Relaxed structures from a DFT study of Al(CH3)3 adsorbed on Al-terminated RuAl(100) precovered with 2.5 Me-amd per nm²

They can include metastable forms and reference structures, such as a clean host or a free molecule. Learned potentials proposed many of the starting structures, and made any amorphous part.

A slab (Al73C19H45N8Ru54), relaxed in rev-vdW-DF2 with the first 72 atoms held:
199
Lattice="12.6974 0 0 0 12.6974 0 0 0 30" pbc="T T F"
Al 0 0 6
Al 4.233 0 6
Al 8.465 0 6
Al 2.116 2.116 6
Al 6.349 2.116 6
Al 10.581 2.116 6
Al 0 4.233 6
Al 4.233 4.233 6
Al 8.465 4.233 6
Al 2.116 6.349 6
Al 6.349 6.349 6
Al 10.581 6.349 6
Al 0 8.465 6
Al 4.233 8.465 6
Al 8.465 8.465 6
Al 2.116 10.581 6
Al 6.349 10.581 6
Al 10.581 10.581 6
Ru 2.116 0 7.496
Ru 6.349 0 7.496
Ru 10.581 0 7.496
Ru 0 2.116 7.496
Ru 4.233 2.116 7.496
Ru 8.465 2.116 7.496
Ru 2.116 4.233 7.496
Ru 6.349 4.233 7.496
Ru 10.581 4.233 7.496
Ru 0 6.349 7.496
Ru 4.233 6.349 7.496
Ru 8.465 6.349 7.496
Ru 2.116 8.465 7.496
Ru 6.349 8.465 7.496
Ru 10.581 8.465 7.496
Ru 0 10.581 7.496
Ru 4.233 10.581 7.496
Ru 8.465 10.581 7.496
Al 0 0 8.993
Al 4.233 0 8.993
Al 8.465 0 8.993
Al 2.116 2.116 8.993
Al 6.349 2.116 8.993
Al 10.581 2.116 8.993
Al 0 4.233 8.993
Al 4.233 4.233 8.993
Al 8.465 4.233 8.993
Al 2.116 6.349 8.993
Al 6.349 6.349 8.993
Al 10.581 6.349 8.993
Al 0 8.465 8.993
Al 4.233 8.465 8.993
Al 8.465 8.465 8.993
Al 2.116 10.581 8.993
Al 6.349 10.581 8.993
Al 10.581 10.581 8.993
Ru 2.116 0 10.489
Ru 6.349 0 10.489
Ru 10.581 0 10.489
Ru 0 2.116 10.489
Ru 4.233 2.116 10.489
Ru 8.465 2.116 10.489
Ru 2.116 4.233 10.489
Ru 6.349 4.233 10.489
Ru 10.581 4.233 10.489
Ru 0 6.349 10.489
Ru 4.233 6.349 10.489
Ru 8.465 6.349 10.489
Ru 2.116 8.465 10.489
Ru 6.349 8.465 10.489
Ru 10.581 8.465 10.489
Ru 0 10.581 10.489
Ru 4.233 10.581 10.489
Ru 8.465 10.581 10.489
Al 6.347 2.114 11.943
Al 10.592 2.12 11.945
Al 12.688 8.457 11.947
Al 0.008 0.011 11.964
Al 2.113 2.115 11.95
Al 4.214 4.241 11.959
Al 8.444 4.244 11.963
Al 12.677 4.224 11.979
Al 2.132 6.343 11.963
Al 6.368 6.35 11.975
Al 10.598 6.36 11.981
Al 4.24 8.483 11.968
Al 8.464 8.464 11.958
Al 2.144 10.584 11.97
Al 6.335 10.571 12
Al 10.573 10.573 11.959
Al 4.224 12.678 11.994
Al 8.461 12.693 11.952
Ru 12.693 2.11 13.532
Ru 4.235 2.167 13.498
Ru 8.466 2.15 13.471
Ru 10.544 4.248 13.513
Ru 2.08 4.261 13.513
Ru 6.311 4.255 13.526
Ru 0.027 6.326 13.517
Ru 4.265 6.306 13.521
Ru 8.497 6.32 13.519
Ru 2.12 8.434 13.48
Ru 6.352 8.441 13.525
Ru 10.586 8.473 13.547
Ru 8.508 10.588 13.542
Ru 12.664 10.597 13.481
Ru 2.1 12.695 13.535
Ru 6.338 12.684 13.519
Ru 10.603 12.684 13.503
Ru 4.257 10.601 13.849
Al 8.476 0.045 14.72
Al 6.364 2.127 14.707
Al 10.576 2.114 14.709
Al 2.112 2.151 14.702
Al 4.223 8.352 14.742
Al 8.469 8.43 14.723
Al 0.009 8.461 14.713
Al 2.006 10.545 14.737
Al 4.217 0.167 14.865
Al 8.412 4.248 14.923
Al 12.627 4.245 14.921
Al 2.149 6.326 14.922
Al 6.421 6.311 14.948
Al 10.639 6.324 14.919
Al 6.499 10.549 14.891
Al 12.682 12.672 14.944
Al 4.159 4.265 14.954
Al 10.623 10.623 14.96
Al 4.421 10.828 16.462
H 3.882 1.068 16.914
N 8.132 4.28 16.88
N 12.281 4.3 16.874
N 3.857 4.421 16.91
N 6.696 6.131 16.912
N 2.308 6.185 16.881
N 10.868 6.16 16.87
N 10.774 10.941 16.915
N 12.663 12.327 16.902
H 1.812 0.578 16.952
H 9.499 2.702 17.016
H 0.984 2.772 17.047
H 1.204 7.949 17.016
H 5.619 7.905 17.038
H 10.117 8.081 16.972
H 5.427 3.061 17.141
H 8.964 9.934 17.088
C 4.432 0.146 17.156
H 6.962 9.681 17.248
C 6.381 10.612 17.231
H 7.073 11.466 17.227
H 5.47 0.446 17.362
C 7.389 5.176 17.549
C 11.502 5.176 17.52
C 3.013 5.257 17.54
C 8.744 3.198 17.646
C 11.742 11.612 17.559
C 1.124 0.1 17.66
C 0.191 3.232 17.654
C 1.477 7.099 17.66
C 6.004 7.132 17.717
C 10.281 7.236 17.653
H 2.255 9.883 17.7
C 9.664 10.471 17.736
C 4.634 3.518 17.754
C 3.348 9.861 17.849
H 8.009 2.417 17.928
H 12.165 2.428 17.895
H 3.629 8.796 17.892
H 0.54 6.63 17.992
H 9.302 6.976 18.098
H 1.675 11.969 18.134
H 3.974 12.513 18.106
H 4.029 2.695 18.174
H 5.886 10.645 18.222
H 9.102 11.308 18.19
H 5.137 6.72 18.262
H 0.871 0.838 18.439
H 6.667 7.64 18.441
H 2 7.52 18.531
H 10.951 7.595 18.456
H 9.971 9.792 18.549
H 9.248 3.541 18.56
H 0.652 3.582 18.591
H 5.117 4.039 18.592
H 3.555 10.292 18.847
C 2.86 5.137 19.046
C 11.352 5.057 19.027
C 7.35 5.097 19.065
C 11.761 11.544 19.073
H 11.273 4.007 19.333
H 2.934 4.092 19.37
H 7.244 4.059 19.404
H 1.898 5.53 19.386
H 10.466 5.587 19.387
H 11.805 10.498 19.413
H 8.286 5.482 19.502
H 6.527 5.678 19.492
H 10.832 11.972 19.483
H 12.603 12.079 19.514
H 12.224 5.479 19.554
H 3.648 5.699 19.576

A slab (Al73C19H45N8Ru54), relaxed in rev-vdW-DF2 with the first 72 atoms held:
199
Lattice="12.6974 0 0 0 12.6974 0 0 0 30" pbc="T T F"
Al 0 0 6
Al 4.233 0 6
Al 8.465 0 6
Al 2.116 2.116 6
Al 6.349 2.116 6
Al 10.581 2.116 6
Al 0 4.233 6
Al 4.233 4.233 6
Al 8.465 4.233 6
Al 2.116 6.349 6
Al 6.349 6.349 6
Al 10.581 6.349 6
Al 0 8.465 6
Al 4.233 8.465 6
Al 8.465 8.465 6
Al 2.116 10.581 6
Al 6.349 10.581 6
Al 10.581 10.581 6
Ru 2.116 0 7.496
Ru 6.349 0 7.496
Ru 10.581 0 7.496
Ru 0 2.116 7.496
Ru 4.233 2.116 7.496
Ru 8.465 2.116 7.496
Ru 2.116 4.233 7.496
Ru 6.349 4.233 7.496
Ru 10.581 4.233 7.496
Ru 0 6.349 7.496
Ru 4.233 6.349 7.496
Ru 8.465 6.349 7.496
Ru 2.116 8.465 7.496
Ru 6.349 8.465 7.496
Ru 10.581 8.465 7.496
Ru 0 10.581 7.496
Ru 4.233 10.581 7.496
Ru 8.465 10.581 7.496
Al 0 0 8.993
Al 4.233 0 8.993
Al 8.465 0 8.993
Al 2.116 2.116 8.993
Al 6.349 2.116 8.993
Al 10.581 2.116 8.993
Al 0 4.233 8.993
Al 4.233 4.233 8.993
Al 8.465 4.233 8.993
Al 2.116 6.349 8.993
Al 6.349 6.349 8.993
Al 10.581 6.349 8.993
Al 0 8.465 8.993
Al 4.233 8.465 8.993
Al 8.465 8.465 8.993
Al 2.116 10.581 8.993
Al 6.349 10.581 8.993
Al 10.581 10.581 8.993
Ru 2.116 0 10.489
Ru 6.349 0 10.489
Ru 10.581 0 10.489
Ru 0 2.116 10.489
Ru 4.233 2.116 10.489
Ru 8.465 2.116 10.489
Ru 2.116 4.233 10.489
Ru 6.349 4.233 10.489
Ru 10.581 4.233 10.489
Ru 0 6.349 10.489
Ru 4.233 6.349 10.489
Ru 8.465 6.349 10.489
Ru 2.116 8.465 10.489
Ru 6.349 8.465 10.489
Ru 10.581 8.465 10.489
Ru 0 10.581 10.489
Ru 4.233 10.581 10.489
Ru 8.465 10.581 10.489
Al 6.347 2.114 11.95
Al 8.47 4.239 11.942
Al 8.46 8.457 11.944
Al 8.464 12.694 11.94
Al 2.117 2.12 11.956
Al 10.594 2.13 11.961
Al 0.011 4.215 11.982
Al 4.221 4.224 11.959
Al 2.106 6.346 11.954
Al 6.353 6.361 11.961
Al 10.576 6.363 11.978
Al 12.695 8.443 11.967
Al 4.226 8.493 11.979
Al 2.136 10.586 11.975
Al 6.325 10.578 11.995
Al 10.595 10.6 11.956
Al 0.004 12.677 11.974
Al 4.225 12.679 12.001
Ru 10.607 0.027 13.522
Ru 8.502 2.121 13.469
Ru 12.674 2.082 13.513
Ru 4.244 2.155 13.538
Ru 6.336 4.26 13.498
Ru 10.599 4.256 13.517
Ru 4.243 6.315 13.483
Ru 8.451 6.343 13.515
Ru 12.673 6.307 13.529
Ru 2.076 8.466 13.505
Ru 6.341 8.46 13.532
Ru 10.605 8.496 13.505
Ru 12.658 10.543 13.525
Ru 8.519 10.582 13.483
Ru 2.102 12.696 13.518
Ru 6.337 12.694 13.518
Ru 2.122 4.241 13.551
Ru 4.254 10.6 13.887
Al 8.481 0.012 14.693
Al 2.089 2.122 14.711
Al 6.397 2.136 14.719
Al 8.465 4.222 14.709
Al 2.109 6.359 14.733
Al 8.494 8.454 14.693
Al 4.196 8.346 14.757
Al 2.003 10.581 14.762
Al 4.207 0.154 14.906
Al 10.605 2.164 14.922
Al 12.668 4.163 14.934
Al 6.326 6.339 14.924
Al 10.567 6.387 14.899
Al 12.635 8.376 14.949
Al 6.529 10.579 14.863
Al 10.608 10.641 14.948
Al 12.671 12.649 14.932
Al 4.277 4.271 14.958
Al 4.534 10.802 16.505
H 7.577 10.539 16.751
N 10.677 2.418 16.881
N 12.522 3.865 16.891
N 4.59 4.45 16.917
N 6.037 6.296 16.878
N 10.613 6.587 16.852
N 12.438 8.044 16.901
H 6.933 8.172 16.915
N 10.789 10.853 16.913
N 12.543 12.411 16.892
H 9.139 1.009 17.022
H 1.292 1.205 17.037
H 1.712 4.74 17.015
H 8.696 5.771 16.963
H 3.309 2.822 17.141
H 9.301 9.397 17.053
H 1.228 9.482 17.098
C 6.585 10.841 17.124
C 4.327 0.119 17.195
H 3.42 0.733 17.205
H 5.202 0.785 17.185
C 11.572 3.172 17.538
C 5.333 5.372 17.546
C 11.557 7.252 17.529
H 6.719 11.882 17.459
C 9.587 5.873 17.603
C 6.542 7.441 17.637
C 11.687 11.618 17.554
C 0.81 0.46 17.689
C 9.647 1.744 17.666
C 0.874 4.496 17.686
C 0.727 8.727 17.721
C 9.883 10.046 17.725
C 4.004 3.41 17.756
H 9.904 4.857 17.887
H 3.596 8.737 17.927
H 8.866 2.441 18.03
H 6.435 10.201 18.008
H 4.762 2.712 18.148
H 1.515 8.048 18.093
C 3.743 9.819 18.068
H 1.606 12.511 18.103
H 0.551 5.437 18.158
H 5.745 7.943 18.208
H 4.338 12.332 18.191
H 7.36 7.187 18.33
H 9.171 10.657 18.307
H 10.414 9.376 18.414
H 2.772 10.243 18.37
H 0.352 1.01 18.524
H 10.05 1.193 18.531
H 1.266 3.828 18.47
H 9.276 6.409 18.514
H 3.436 3.813 18.609
H 0.288 9.252 18.585
H 4.425 9.953 18.927
C 11.629 7.103 19.041
C 11.491 3.237 19.055
C 5.369 5.357 19.061
C 11.765 11.607 19.07
H 10.448 3.32 19.389
H 5.571 4.342 19.43
H 11.25 6.128 19.361
H 12.656 7.209 19.409
H 0.102 11.441 19.403
H 11.899 2.326 19.522
H 12.046 4.087 19.461
H 4.396 5.664 19.481
H 6.133 6.023 19.466
H 11.131 10.847 19.529
H 11.457 12.582 19.48
H 11.023 7.868 19.555

A slab (Al73C19H45N8Ru54), relaxed in rev-vdW-DF2 with the first 72 atoms held:
199
Lattice="12.6974 0 0 0 12.6974 0 0 0 30" pbc="T T F"
Al 0 0 6
Al 4.233 0 6
Al 8.465 0 6
Al 2.116 2.116 6
Al 6.349 2.116 6
Al 10.581 2.116 6
Al 0 4.233 6
Al 4.233 4.233 6
Al 8.465 4.233 6
Al 2.116 6.349 6
Al 6.349 6.349 6
Al 10.581 6.349 6
Al 0 8.465 6
Al 4.233 8.465 6
Al 8.465 8.465 6
Al 2.116 10.581 6
Al 6.349 10.581 6
Al 10.581 10.581 6
Ru 2.116 0 7.496
Ru 6.349 0 7.496
Ru 10.581 0 7.496
Ru 0 2.116 7.496
Ru 4.233 2.116 7.496
Ru 8.465 2.116 7.496
Ru 2.116 4.233 7.496
Ru 6.349 4.233 7.496
Ru 10.581 4.233 7.496
Ru 0 6.349 7.496
Ru 4.233 6.349 7.496
Ru 8.465 6.349 7.496
Ru 2.116 8.465 7.496
Ru 6.349 8.465 7.496
Ru 10.581 8.465 7.496
Ru 0 10.581 7.496
Ru 4.233 10.581 7.496
Ru 8.465 10.581 7.496
Al 0 0 8.993
Al 4.233 0 8.993
Al 8.465 0 8.993
Al 2.116 2.116 8.993
Al 6.349 2.116 8.993
Al 10.581 2.116 8.993
Al 0 4.233 8.993
Al 4.233 4.233 8.993
Al 8.465 4.233 8.993
Al 2.116 6.349 8.993
Al 6.349 6.349 8.993
Al 10.581 6.349 8.993
Al 0 8.465 8.993
Al 4.233 8.465 8.993
Al 8.465 8.465 8.993
Al 2.116 10.581 8.993
Al 6.349 10.581 8.993
Al 10.581 10.581 8.993
Ru 2.116 0 10.489
Ru 6.349 0 10.489
Ru 10.581 0 10.489
Ru 0 2.116 10.489
Ru 4.233 2.116 10.489
Ru 8.465 2.116 10.489
Ru 2.116 4.233 10.489
Ru 6.349 4.233 10.489
Ru 10.581 4.233 10.489
Ru 0 6.349 10.489
Ru 4.233 6.349 10.489
Ru 8.465 6.349 10.489
Ru 2.116 8.465 10.489
Ru 6.349 8.465 10.489
Ru 10.581 8.465 10.489
Ru 0 10.581 10.489
Ru 4.233 10.581 10.489
Ru 8.465 10.581 10.489
Al 2.116 2.12 11.95
Al 2.091 6.338 11.947
Al 12.684 8.44 11.949
Al 0 0 11.956
Al 8.465 0.009 11.96
Al 6.359 2.117 11.96
Al 10.58 2.122 11.969
Al 0.004 4.229 11.988
Al 4.237 4.223 11.961
Al 8.471 4.233 11.97
Al 6.351 6.35 11.958
Al 10.576 6.354 11.99
Al 4.245 8.493 11.956
Al 8.47 8.463 11.953
Al 2.144 10.594 11.956
Al 6.333 10.578 11.994
Al 10.572 10.582 11.964
Al 4.229 12.681 11.994
Ru 2.103 -0.001 13.513
Ru 10.609 0.017 13.528
Ru 12.677 2.086 13.496
Ru 4.237 2.156 13.521
Ru 8.509 2.159 13.535
Ru 2.119 4.242 13.536
Ru 10.585 4.235 13.522
Ru 6.367 4.261 13.528
Ru 4.235 6.316 13.461
Ru 8.436 6.326 13.508
Ru 2.117 8.468 13.454
Ru 6.347 8.453 13.514
Ru 10.589 8.463 13.545
Ru 8.505 10.585 13.526
Ru 12.664 10.584 13.464
Ru 6.335 12.686 13.519
Ru 12.657 6.31 13.58
Ru 4.248 10.6 13.848
Al 8.476 0.031 14.713
Al 2.084 2.125 14.705
Al 6.377 2.131 14.711
Al 2.115 6.365 14.725
Al 4.221 8.347 14.73
Al 8.472 8.433 14.712
Al 0.015 8.467 14.73
Al 1.996 10.573 14.733
Al 4.207 0.154 14.884
Al 10.631 2.15 14.941
Al 12.672 4.157 14.934
Al 4.273 4.273 14.928
Al 8.499 4.273 14.944
Al 6.307 6.335 14.926
Al 10.507 6.31 14.947
Al 6.499 10.56 14.88
Al 10.623 10.62 14.933
Al 12.684 12.658 14.924
Al 4.421 10.778 16.458
N 10.902 2.25 16.895
N 12.59 3.882 16.887
N 4.387 4.548 16.877
N 8.579 4.528 16.904
N 10.222 6.205 16.905
N 5.872 6.361 16.87
N 10.889 10.756 16.884
N 12.688 12.258 16.872
H 9.774 0.504 17.023
H 1.677 4.955 17.029
H 3.574 0.855 17.101
H 1.321 1.148 17.086
H 7.431 2.795 17.1
H 3.134 2.897 17.149
H 11.904 7.43 17.122
H 7.404 7.754 17.093
H 7.203 9.977 17.108
C 4.34 0.077 17.197
H 9.232 9.511 17.159
C 6.41 10.727 17.209
H 5.319 0.571 17.289
H 6.884 11.717 17.283
C 11.726 3.089 17.54
C 9.32 5.442 17.546
C 4.994 5.574 17.502
C 11.9 11.385 17.509
H 3.417 8.614 17.62
H 2.232 9.907 17.647
C 0.964 0.29 17.678
C 10.148 1.291 17.697
C 3.905 3.452 17.706
C 7.703 3.677 17.702
C 0.855 4.636 17.688
C 11.06 7.07 17.731
C 6.526 7.401 17.658
C 9.791 10.28 17.714
H 5.876 8.272 17.834
C 3.315 9.707 17.759
H 4.721 2.741 17.929
H 9.081 11.098 17.939
H 1.842 12.38 17.948
H 6.766 4.183 17.984
H 0.429 5.544 18.144
H 10.52 7.953 18.102
H 9.278 1.733 18.207
H 5.969 10.514 18.203
H 4.129 12.315 18.183
H 10.772 0.794 18.456
H 1.299 4.024 18.488
H 0.522 0.69 18.605
H 8.185 3.306 18.62
H 11.482 6.546 18.604
H 6.883 7.033 18.631
H 3.462 3.762 18.663
H 10.099 9.843 18.675
H 3.584 9.935 18.808
C 4.641 5.875 18.948
C 9.13 5.652 19.037
C 12.177 11.065 18.967
C 11.698 3.135 19.056
H 3.605 5.587 19.161
H 4.733 6.946 19.157
H 11.949 10.012 19.176
H 0.535 11.225 19.211
H 9.21 6.717 19.29
H 10.72 2.836 19.448
H 11.923 4.144 19.421
H 8.153 5.298 19.378
H 12.451 2.461 19.498
H 9.898 5.124 19.624
H 5.289 5.337 19.661
H 11.575 11.679 19.658

A slab (Al73C19H45N8Ru54), relaxed in rev-vdW-DF2 with the first 72 atoms held:
199
Lattice="12.6974 0 0 0 12.6974 0 0 0 30" pbc="T T F"
Al 0 0 6
Al 4.233 0 6
Al 8.465 0 6
Al 2.116 2.116 6
Al 6.349 2.116 6
Al 10.581 2.116 6
Al 0 4.233 6
Al 4.233 4.233 6
Al 8.465 4.233 6
Al 2.116 6.349 6
Al 6.349 6.349 6
Al 10.581 6.349 6
Al 0 8.465 6
Al 4.233 8.465 6
Al 8.465 8.465 6
Al 2.116 10.581 6
Al 6.349 10.581 6
Al 10.581 10.581 6
Ru 2.116 0 7.496
Ru 6.349 0 7.496
Ru 10.581 0 7.496
Ru 0 2.116 7.496
Ru 4.233 2.116 7.496
Ru 8.465 2.116 7.496
Ru 2.116 4.233 7.496
Ru 6.349 4.233 7.496
Ru 10.581 4.233 7.496
Ru 0 6.349 7.496
Ru 4.233 6.349 7.496
Ru 8.465 6.349 7.496
Ru 2.116 8.465 7.496
Ru 6.349 8.465 7.496
Ru 10.581 8.465 7.496
Ru 0 10.581 7.496
Ru 4.233 10.581 7.496
Ru 8.465 10.581 7.496
Al 0 0 8.993
Al 4.233 0 8.993
Al 8.465 0 8.993
Al 2.116 2.116 8.993
Al 6.349 2.116 8.993
Al 10.581 2.116 8.993
Al 0 4.233 8.993
Al 4.233 4.233 8.993
Al 8.465 4.233 8.993
Al 2.116 6.349 8.993
Al 6.349 6.349 8.993
Al 10.581 6.349 8.993
Al 0 8.465 8.993
Al 4.233 8.465 8.993
Al 8.465 8.465 8.993
Al 2.116 10.581 8.993
Al 6.349 10.581 8.993
Al 10.581 10.581 8.993
Ru 2.116 0 10.489
Ru 6.349 0 10.489
Ru 10.581 0 10.489
Ru 0 2.116 10.489
Ru 4.233 2.116 10.489
Ru 8.465 2.116 10.489
Ru 2.116 4.233 10.489
Ru 6.349 4.233 10.489
Ru 10.581 4.233 10.489
Ru 0 6.349 10.489
Ru 4.233 6.349 10.489
Ru 8.465 6.349 10.489
Ru 2.116 8.465 10.489
Ru 6.349 8.465 10.489
Ru 10.581 8.465 10.489
Ru 0 10.581 10.489
Ru 4.233 10.581 10.489
Ru 8.465 10.581 10.489
Al 2.116 2.116 11.947
Al 8.465 8.466 11.945
Al 8.463 0.011 11.959
Al 6.363 2.104 11.982
Al 10.567 2.127 11.983
Al 4.23 4.244 11.959
Al 8.467 4.221 11.957
Al 12.688 4.233 11.963
Al 6.35 6.338 11.958
Al 10.591 6.347 11.963
Al 2.114 6.36 11.958
Al 0.016 8.454 11.983
Al 4.218 8.478 11.983
Al 2.119 10.571 11.96
Al 6.338 10.584 11.965
Al 10.58 10.593 11.961
Al 0.002 12.685 11.962
Al 4.242 12.694 11.966
Ru 2.149 0.003 13.507
Ru 10.587 0.031 13.541
Ru 4.245 2.108 13.5
Ru 12.684 2.124 13.502
Ru 2.083 4.229 13.505
Ru 6.343 4.202 13.535
Ru 10.6 4.254 13.532
Ru 12.678 6.326 13.532
Ru 4.238 6.38 13.536
Ru 8.497 6.352 13.501
Ru 6.336 8.474 13.498
Ru 10.595 8.457 13.499
Ru 4.25 10.601 13.541
Ru 8.433 10.578 13.503
Ru 12.692 10.55 13.541
Ru 6.331 12.678 13.537
Ru 8.465 2.116 13.569
Ru 2.118 8.465 13.573
Al 0.026 0.001 14.744
Al 2.116 2.117 14.734
Al 4.206 4.232 14.737
Al 8.483 4.243 14.727
Al 2.099 6.339 14.731
Al 6.376 6.35 14.735
Al 8.465 8.465 14.73
Al 2.133 10.591 14.737
Al 10.555 10.58 14.741
Al 8.448 12.687 14.733
Al 4.27 0.033 14.94
Al 6.321 2.061 14.938
Al 10.608 2.177 14.94
Al 12.661 4.201 14.938
Al 10.614 6.379 14.935
Al 12.669 8.401 14.937
Al 4.264 8.521 14.946
Al 6.314 10.551 14.939
N 4.388 0.309 16.896
N 6.031 1.988 16.897
N 10.874 2.286 16.898
N 12.545 3.936 16.893
N 10.707 6.661 16.889
N 12.397 8.29 16.892
N 4.587 8.58 16.903
N 6.225 10.263 16.893
H 9.17 1.104 17.114
H 7.682 3.244 17.109
H 9.599 4.91 17.113
H 0.949 5.695 17.104
H 2.948 7.311 17.145
H 1.447 9.403 17.127
H 3.342 11.216 17.128
H 7.261 12.057 17.13
C 5.101 1.256 17.528
C 11.809 3.013 17.53
C 11.441 7.587 17.521
C 5.543 9.293 17.521
C 10.063 1.372 17.7
C 6.801 2.941 17.695
C 0.713 4.797 17.698
C 9.823 5.82 17.693
C 3.856 7.595 17.7
C 0.534 9.175 17.7
C 7.087 11.128 17.697
C 3.559 12.126 17.712
H 10.588 0.428 17.939
H 6.235 3.863 17.928
H 8.858 6.31 17.928
H 4.432 6.664 17.868
H 0.041 10.14 17.925
H 8.076 10.677 17.907
H 1.673 4.314 17.965
H 2.583 12.583 17.982
H 9.71 1.827 18.641
H 7.17 2.504 18.639
H 0.225 5.147 18.623
H 10.291 5.492 18.637
H 0.851 8.71 18.649
H 4.066 11.801 18.636
H 3.534 7.992 18.678
H 6.621 11.417 18.655
C 4.822 1.528 18.992
C 12.06 2.76 19.003
C 11.163 7.88 18.982
C 5.891 8.957 18.958
H 5.819 7.874 19.124
H 4.957 2.591 19.225
H 10.125 7.644 19.242
H 11.334 8.94 19.203
H 6.912 9.269 19.203
H 3.797 1.254 19.258
H 11.898 1.705 19.25
H 0.39 3.021 19.28
H 11.876 11.755 19.418
H 11.383 3.353 19.642
H 5.501 0.959 19.651
H 11.817 7.295 19.652
H 5.207 9.441 19.673
H 2.623 10.06 19.704
C 12.067 11.729 20.505
H 1.817 1.745 20.765
C 2.462 10.336 20.759
H 11.67 10.766 20.864
Al 1.291 11.912 20.89
H 11.462 12.532 20.955
H 2.014 9.452 21.243
H 3.452 10.503 21.211
C 1.986 0.948 21.508
H 3.06 0.936 21.744
H 1.448 1.267 22.418
